{"compound": "aqueous cleavage of the Ge-Si bond of GeH2-Si on an edge of a ten-atom cage cut from silicon and capped with H, as on a (100) face, with Si elsewhere (a cluster model of SiGe) by F⁻", "system": "3 further explicit waters, etchant at 1 mol/L, direct path with no adduct", "method": "ωB97M-V/C-PCM//B3LYP-D4", "remark": "this method missed its lab check", "Gibbs energy change ΔG for forming the prereaction complex from the separated reactants at 25 °C [kJ/mol]": 43.9, "Gibbs energy of the first transition state relative to the separated reactants (Ge-F forms, Ge-O forms and Ge-Si breaks, 25 °C) [kJ/mol]": 145.7, "Gibbs free energy of the intermediate (bond cleaved, new group on the central atom) relative to the separated reactants at 25 °C [kJ/mol]": 143.2, "free-energy change from the separated reactants to the second transition state (Ge–F bond scission accompanied by hydrogen transfer) at 25 °C [kJ/mol]": 157.0, "Gibbs free energy of the product complex relative to the separated reactants at 25 °C [kJ/mol]": 76.2}